First-principles data

* In2TeSeH2 in P-6m2, No. 187: TASK density of states N(E) averaged over approximately E_F ± 0.2 eV 0.315 states/eV per atom